Simulation summary

r2SCAN run on InGaZnO4 in the amorphous phase, O atom (bonded to 1 In, 1 Ga and 2 Zn; 2.56 Å from the defect) at an O vacancy holding one H (charge -1; as H on metal; the missing O was bonded to 3 In and 1 Ga; nearest metals Ga at 2.0 Å, Ga at 2.2 Å, In at 2.3 Å, In at 2.3 Å and In at 2.9 Å) (remark: such values missed their lab check; a learned potential made the glass; metals trap two of the electrons, and in HSE06 such forms are almost never as stable as charge +1; includes a lasting rearrangement of the glass) finished: NQCC C_Q for ¹⁷O = 3.00 MHz, η (EFG) = 0.44
HSE06 on r²SCAN geometries run on amorphous In-Ga-Zn oxide (In:Ga:Zn = 1:2:1), O atom (bonded to 2 In and 1 Ga; 3.04 Å from the defect) at interstitial H (charge +1; as a hydroxyl; nearest metals Zn at 2.4 Å, Ga at 2.4 Å, In at 2.4 Å, Ga at 2.8 Å and In at 2.8 Å) (remark: such values missed their lab check; a learned potential made the glass) finished: NQCC C_Q for ¹⁷O = 5.19 MHz
HSE06 on r²SCAN geometries run on In2O3 in the amorphous phase, O atom (bonded to 4 In at 2.15 to 2.42 Å), sample 4, generated by quenching, no defect introduced (remark: such values missed their lab check; a learned potential made the glass) finished: NQCC C_Q for ¹⁷O = -2.37 MHz
r2SCAN run on non-crystalline In–Ga–Zn oxide with [In]:[Ga]:[Zn] = 1:1:4, O atom (bonded to 2 In and 1 Zn at 1.88 to 2.06 Å), sample 3, generated by quenching, no defect introduced (remark: such values missed their lab check; a learned potential made the glass) finished: NQCC C_Q for ¹⁷O = 3.28 MHz, η (EFG) = 0.65
LAK on r²SCAN geometries run on non-crystalline In–Ga–Zn oxide with [In]:[Ga]:[Zn] = 1:3:2, O atom (bonded to 1 In and 2 Ga; 2.24 Å from the defect) at an O vacancy (charge +2; the missing O was bonded to 1 In and 3 Ga; nearest metals Ga at 2.2 Å, In at 2.3 Å, Ga at 2.5 Å, Ga at 2.6 Å and Ga at 3.0 Å) (remark: such values missed their lab check; a learned potential made the glass) finished: NQCC C_Q for ¹⁷O = 5.53 MHz
HSE06 on r²SCAN geometries run on non-crystalline In–Ga–Zn oxide with [In]:[Ga]:[Zn] = 1:1:2, O atom (bonded to 2 In and 2 Zn; 3.64 Å from the defect) at an O vacancy (charge 0; the missing O was bonded to 1 In and 3 Zn; nearest metals In at 1.6 Å, Zn at 1.8 Å, Zn at 2.3 Å, Zn at 2.4 Å and Ga at 3.6 Å) (remark: such values missed their lab check; a learned potential made the glass) finished: NQCC C_Q for ¹⁷O = -3.48 MHz
LAK on r²SCAN geometries run on non-crystalline In–Ga–Zn oxide with [In]:[Ga]:[Zn] = 4:2:3, O atom (bonded to 3 In and 1 Ga at 1.83 to 2.58 Å), sample 3, generated by quenching, no defect introduced (remark: such values missed their lab check; a learned potential made the glass) finished: NQCC C_Q for ¹⁷O = 2.84 MHz
HSE06 on r²SCAN geometries run on amorphous In-Ga-Zn oxide (In:Ga:Zn = 2:1:1), O atom (bonded to 2 In and 1 Ga at 1.85 to 2.18 Å), defect-free, quenched sample 5 (remark: such values missed their lab check; a learned potential made the glass) finished: NQCC C_Q for ¹⁷O = 3.84 MHz